Simulation summary

r2SCAN+D4 gives ThPI (Pmmn) a minimum eigenvalue of the hole effective-mass tensor of 0.24 m_e, a hole effective mass in the heaviest direction of 23.32 m_e, a vertical energy spacing from the valence band edge to the next band below of 0.81 eV and a mean in-plane effective mass of holes mh* of 0.33 m_e.
a calculation of effective masses (r2SCAN on HSE06's structure, without spin-orbit coupling) predicts that wolframite-type MgWO4 (P2/c, No. 13) has a minimum eigenvalue of the hole effective-mass tensor of 2.23 m_e, a hole effective mass in the heaviest direction of 5.17 m_e, a vertical energy spacing from the valence band edge to the next band below of 0.24 eV, a minimum energy separation to the next conduction band for states near the CBM of 0.33 eV and a minimum energy spacing between the highest and second-highest valence bands near the band edge of 0.00 eV.
r2SCAN+rVV10 gives ordered Hf0.5Ti0.5Se0.5S2.5 (Pm, No. 6) a minimum eigenvalue of the hole effective-mass tensor of 0.77 m_e, a hole DOS mass of 4.39 m_e, a vertical energy spacing from the valence band edge to the next band below of 0.14 eV, a minimum energy spacing between the highest and second-highest valence bands near the band edge of 0.11 eV and an abs(Ev↑ − Ev↓) of 0.00 eV.
a calculation of effective masses (r2SCAN on HSE06+D3's structure, without spin-orbit coupling) predicts that SbSBr (Pnma) has a minimum eigenvalue of the hole effective-mass tensor of 0.62 m_e, a hole effective mass in the heaviest direction of 1.29 m_e, a vertical energy spacing from the valence band edge to the next band below of 0.39 eV, a minimum energy separation to the next conduction band for states near the CBM of 0.00 eV, a minimum energy spacing between the highest and second-highest valence bands near the band edge of 0.23 eV and a limited DOS mass of electrons calculated with r2SCAN of 1.46 m_e.
a calculation of effective masses (r2SCAN on HSE06's structure, without spin-orbit coupling) predicts that BiScO3 (C2/c) has a minimum eigenvalue of the hole effective-mass tensor of 2.36 m_e, a hole effective mass in the heaviest direction of 3.67 m_e, a vertical energy spacing from the valence band edge to the next band below of 0.16 eV, a minimum energy separation to the next conduction band for states near the CBM of 0.66 eV, a minimum energy spacing between the highest and second-highest valence bands near the band edge of 0.03 eV and an abs(Ec↑ − Ec↓) of 0.00 eV.
a calculation of effective masses (r2SCAN on HSE06's structure, without spin-orbit coupling) gives Na3La3Sn2Se8 (C2, No. 5) a minimum eigenvalue of the hole effective-mass tensor of 0.17 m_e, a hole effective mass in the heaviest direction of 45.73 m_e, a vertical energy spacing from the valence band edge to the next band below of 0.44 eV, a minimum energy separation to the next conduction band for states near the CBM of 0.06 eV, a minimum energy spacing between the highest and second-highest valence bands near the band edge of 0.31 eV and an abs(Ec↑ − Ec↓) of 0.00 eV.
a calculation of effective masses (r2SCAN on HSE06's structure, without spin-orbit coupling) predicts that elpasolite K2NaAlH6 has a minimum eigenvalue of the hole effective-mass tensor of 1.08 m_e, a hole effective mass in the heaviest direction of 1.08 m_e, a vertical energy spacing from the valence band edge to the next band below of 1.71 eV, a minimum energy separation to the next conduction band for states near the CBM of 3.01 eV, a minimum energy spacing between the highest and second-highest valence bands near the band edge of 1.26 eV and an abs(Ec↑ − Ec↓) of 0.00 eV.
a calculation of effective masses (r2SCAN on HSE06's structure, without spin-orbit coupling) predicts that SrCuScSe3 (Cmcm, No. 63) has a minimum eigenvalue of the hole effective-mass tensor of 0.31 m_e, a hole effective mass in the heaviest direction of 1.82 m_e, a vertical energy spacing from the valence band edge to the next band below of 0.10 eV, a minimum energy separation to the next conduction band for states near the CBM of 0.15 eV, a minimum energy spacing between the highest and second-highest valence bands near the band edge of 0.04 eV and an abs(Ec↑ − Ec↓) of 0.00 eV.
a calculation of effective masses (r2SCAN on HSE06's structure, without spin-orbit coupling) gives tetragonal Sr2MgTeO6 a minimum eigenvalue of the hole effective-mass tensor of 1.17 m_e, a hole effective mass in the heaviest direction of 2.85 m_e, a vertical energy spacing from the valence band edge to the next band below of 0.00 eV, a minimum energy separation to the next conduction band for states near the CBM of 2.48 eV and a minimum energy spacing between the highest and second-highest valence bands near the band edge of 0.00 eV.
a calculation of effective masses (r2SCAN on HSE06's structure, without spin-orbit coupling) gives LaSbO4 (Cmc21, No. 36) a minimum eigenvalue of the hole effective-mass tensor of 1.26 m_e, a hole effective mass in the heaviest direction of 24.69 m_e, a vertical energy spacing from the valence band edge to the next band below of 0.15 eV, a minimum energy separation to the next conduction band for states near the CBM of 1.67 eV and a minimum energy spacing between the highest and second-highest valence bands near the band edge of 0.00 eV.
a calculation of effective masses (r2SCAN on HSE06's structure, without spin-orbit coupling) gives LiTlSe (Pnma, No. 62) a minimum eigenvalue of the hole effective-mass tensor of 0.44 m_e, a hole effective mass in the heaviest direction of 1.40 m_e, a vertical energy spacing from the valence band edge to the next band below of 0.63 eV, a minimum energy separation to the next conduction band for states near the CBM of 0.00 eV, a minimum energy spacing between the highest and second-highest valence bands near the band edge of 0.31 eV and a mean m* of the heavier charge carrier (r²SCAN) of 0.62 m_e.
a calculation of effective masses (r2SCAN on HSE06's structure, without spin-orbit coupling) gives ordered Cd0.5Zn0.5GeO3 (R3, No. 146) a minimum eigenvalue of the hole effective-mass tensor of 2.49 m_e, a hole effective mass in the heaviest direction of 6.12 m_e, a vertical energy spacing from the valence band edge to the next band below of 0.20 eV, a minimum energy separation to the next conduction band for states near the CBM of 3.85 eV and a minimum energy spacing between the highest and second-highest valence bands near the band edge of 0.03 eV.
a calculation of effective masses (r2SCAN on HSE06's structure, without spin-orbit coupling) predicts that Cs2IrTlH6 (Fm-3m, No. 225) has a minimum eigenvalue of the hole effective-mass tensor of 16.11 m_e, a hole effective mass in the heaviest direction of 16.11 m_e, a vertical energy spacing from the valence band edge to the next band below of 0.00 eV, a minimum energy separation to the next conduction band for states near the CBM of 0.00 eV, a minimum energy spacing between the highest and second-highest valence bands near the band edge of 0.00 eV and an abs(Ec↑ − Ec↓) of 0.00 eV.
a calculation of effective masses (r2SCAN on HSE06's structure, without spin-orbit coupling) predicts that Ca6SiN2Se (Imm2) has a minimum eigenvalue of the hole effective-mass tensor of 0.38 m_e, a hole effective mass in the heaviest direction of 0.44 m_e, a vertical energy spacing from the valence band edge to the next band below of 0.00 eV, a minimum energy separation to the next conduction band for states near the CBM of 0.01 eV, a minimum energy spacing between the highest and second-highest valence bands near the band edge of 0.00 eV and a mean m* of the heavier charge carrier (r²SCAN) of 0.42 m_e.
a calculation of effective masses (r2SCAN on HSE06's structure, without spin-orbit coupling) predicts that ThSn2O4 (I4/mmm, No. 139) has a minimum eigenvalue of the hole effective-mass tensor of 0.45 m_e, a hole effective mass in the heaviest direction of 1.35 m_e, a vertical energy spacing from the valence band edge to the next band below of 2.20 eV, a minimum energy separation to the next conduction band for states near the CBM of 2.76 eV and a minimum energy spacing between the highest and second-highest valence bands near the band edge of 1.85 eV.
a calculation of effective masses (r2SCAN on HSE06's structure, without spin-orbit coupling) predicts that BaSrHfZrO6 (F-43m) has a minimum eigenvalue of the hole effective-mass tensor of 2.03 m_e, a hole effective mass in the heaviest direction of 2.03 m_e, a vertical energy spacing from the valence band edge to the next band below of 0.00 eV, a minimum energy separation to the next conduction band for states near the CBM of 0.00 eV and a minimum energy spacing between the highest and second-highest valence bands near the band edge of 0.00 eV.